Calculated properties

Formula  Case  Theory  Remark  Initial-state zinc 1s core-electron binding energy minus its mean value in the film without defects [eV]  Defect-induced initial-state shift in the Zn 1s binding energy of the same atom [eV]
amorphous form of InGaZnO4  Zn atom (bonded to 3 O; to 4 O without the defect; 3.80 Å from the defect) at an O vacancy holding two H (charge 0; as two H on metals; the missing O was bonded to 1 In, 1 Ga and 1 Zn; nearest metals Ga at 1.9 Å, Zn at 2.3 Å, In at 2.5 Å, Ga at 2.8 Å and Ga at 3.1 Å)  r²SCAN  not checked against measurements; a learned potential made the glass; includes a lasting rearrangement of the glass; with the core hole its sign may differ  0.56  0.47